DFT results

formula, symmetry, system, theory, specific surface energy [J/m²]
ordered Cd₀.₂₅Zn₀.₇₅S₀.₇₅Se₀.₂₅(010), "Cm, No. 8", 5.9 Å slab, HSE06, 0.40